When RuOs<sub>2</sub>P<sub>12</sub> (ruthenium osmium phosphide) in P-1, #2 is calculated with HSE06 (remark: doubtful: it includes the strain energy of another functional's geometry), the mixing energy relative to OsP<sub>4</sub> and RuP<sub>4</sub> in the P-1 structure is 1.325 meV per atom.